[r2SCAN+rVV10] hydrogenated amorphous silicon carbide (SiC:H) with 42% H (modelled as Si40C44H60), reaction Si-C + HCl → Si-Cl + H-C of one molecule with one Si-C bond, at one 1.88 Å bond picked for a low transition state, with the attacked Si bonded to 3 C and 1 Si, and the leaving C to 2 H and 2 Si at angles of 111°, 111° and 112° to the bond, at the transition state (remark: the glass is a bond-switching model): Bader charge on the attacked Si atom = 1.80 e, Bader effective charge of the departing C atom = -1.11 e, q_Bader(Cl of the molecule) = -0.71 e, QTAIM charge of the transferred H atom = 0.18 e
[r2SCAN+rVV10] hydrogenated amorphous silicon, with 10% H (modelled as H12Si108), reaction Si-Si + HCl → Si-Cl + H-Si of one molecule with one Si-Si bond, at one 2.29 Å bond picked for a low transition state, with the attacked Si bonded to 4 Si, and the leaving Si to 4 Si at angles of 62°, 111° and 138° to the bond, with the molecule beside it, before it reacts (remark: a learned potential made the glass): Bader charge on the attacked Si atom = 0.00 e, Bader effective charge of the departing Si atom = -0.28 e, q_Bader(Cl of the molecule) = -0.42 e, QTAIM charge of the transferred H atom = 0.28 e